First-principles data

## tetragonal WTi4C4 in #87
GGA-PBEsol results
density of electronic states g(E) within roughly 0.2 eV on either side of the Fermi level: 0.429 states/eV per atom
VRH shear modulus G: 157.9 GPa
Hill Young's modulus E_H: 389.2 GPa
C11: 514.4 GPa
C12: 97.26 GPa
C13: 129.0 GPa